Simulation summary

| Crystal | Symmetry | System | Theory | Remark | Result |
|---|---|---|---|---|---|
| CrV7 | I4/mmm, No. 139 | (001) surface plane, terminated by 2 V over VCr | r2SCAN meta-GGA | - | workfunction 3.5 eV |
| C15H10CdO6 | P2/c, No. 13 | O vacancy, 2e (0, 0.51, 0.25) | r²SCAN+rVV10 with HSE06 band edges | further charges may be stable | (0/2+) CTL above the VBM 1.31 eV; (0/2+) CTL below the CBM 2.00 eV |
| SnGa5SrBa4 | P-6m2, No. 187 | (0001) surface plane, terminated by BaGa over 3 Ga and, on the other side, terminated by Ba over SrSn | r2SCAN meta-GGA | - | surface energy averaged over both terminations 0.60 J/m2; mean tensile surface stress τ (in-plane average) 0.7 N/m |
| IrCrTe | Cmcm, No. 63 | - | r²SCAN+rVV10 | - | layer-to-layer distance in the crystal 8.41 Å; shortest distance between atoms in adjacent layers 3.98 Å |
| O1-NiO2 | P-3m1, No. 164 | (0001) surface plane, terminated by O over Ni | r²SCAN+U+rVV10 | - | cleavage energy 25.0 meV/Å^2; tensile surface stress τ averaged over in-plane directions 0.2 N/m |
| pilsenite (Bi4Te3) | R-3m, No. 166 | (10-14) surface plane, terminated by Te over Bi | r²SCAN+rVV10 | - | workfunction 4.5 eV |
| TiO2 | P42/mnm, No. 136 | migration of the Ru interstitial, rutile, charge state +2 | HSE06 hybrid DFT | The test that the top is a first-order saddle didn't settle | migration energy along [0 0 1] 3.10 eV |
| Aurivillius-phase Ta2Bi2BaO9 | I4/mmm, No. 139 | (101) surface plane, terminated by half a layer of O over TaO, O and O | r2SCAN meta-GGA | - | theoretical Eg,surf 2.62 eV |
| InSiS3 | C2/m, No. 12 | - | r²SCAN+rVV10 with HSE06 band edges | - | n-type Fermi-level limit below the conduction band edge 0.89 eV |
| Zn3Hf3N | Fd-3m, No. 227 | (110) surface plane, terminated by Zn over 2 Hf and, on the other side, terminated by Hf2Zn3N over Zn | r2SCAN meta-GGA | - | surface energy averaged over both terminations 2.07 J/m2; mean tensile surface stress τ (in-plane average) 2.0 N/m |
| alpha-AlCaF5 | - | excess electron self-trapped as a small polaron | r2SCAN meta-GGA | - | self-trapping energy EST 0.26 eV; level position below the CBM 3.98 eV; strain energy of the distorted lattice 3.72 eV |
| La3SbO3 | C2/m, No. 12 | (10-2) surface plane, terminated by 2 O over LaO | r2SCAN meta-GGA | - | surface energy per unit area 0.8 J/m2 |
| Cd2P6O17 | P21/c, No. 14 | C at the O position, Wyckoff site 2a, x = 0, y = 0, z = 0 | DD-RSH-CAM | By its imaginary polar vibration the perfect crystal would distort at 0 K, and these numbers are for the undistorted form | (2-/-) CTL above the VBM 7.34 eV; (2-/-) CTL below the CBM 2.22 eV |
| Nb8Cu2O21 | C2/m, No. 12 | migration of the Cu interstitial, ion charge: 1, path: the easiest | r²SCAN on a learned potential's paths | - | migration energy barrier 0.18 eV |
| BAs | F-43m, No. 216 | migration of the Ag interstitial, zinc-blende, charge state +1 | HSE06 hybrid DFT | - | 3D migration energy barrier Em 1.19 eV |
| Sn3GeO8 | Immm | - | r2SCAN meta-GGA | - | nearest-neighbour bond length d(Ge–O) 1.91 Å; nearest-neighbour bond length d(Sn–O) 2.00 Å |